[r2SCAN with spin-orbit coupling] BaSrSn4As4 (P-3m1): r2SCAN spin splitting at the valence band maximum = 0.000 meV, α_R (VBM, r2SCAN) = 0.00 eV Å, r2SCAN spin splitting at the conduction band minimum = 0.000 meV, Rashba coupling strength α_R at the bottom of the conduction band in r2SCAN = 0.00 eV Å, valley splitting energy at the top of the valence band with the r2SCAN meta-GGA = 0.000 meV
[r2SCAN with spin-orbit coupling] tetragonal TlAgCd2Se4 (I-42m): r2SCAN spin splitting at the valence band maximum = 0.000 meV, α_R (VBM, r2SCAN) = 0.10 eV Å, single-axis spin fraction at the valence band edge in r²SCAN = 50 %, overall uniaxial spin fraction at the valence band maximum in r²SCAN = 50 %, r2SCAN spin splitting at the conduction band minimum = 1 meV